First-principles data

Formula, System, Theory, Remark, ⁶⁷Zn quadrupolar coupling constant C_Q [MHz]
a-InGaZnO4 model prepared by cooling at 3 K/ps, "Zn atom (bonded to 4 O; 3.20 Å from the defect) at an O vacancy holding one H (charge +1; as H on metal; the missing O was bonded to 2 In and 1 Ga; nearest metals Ga at 1.8 Å, In at 2.0 Å, In at 2.4 Å, Zn at 3.2 Å and Zn at 3.3 Å)", HSE06 on r²SCAN geometries, such values missed their lab check; a learned potential made the glass, 23.5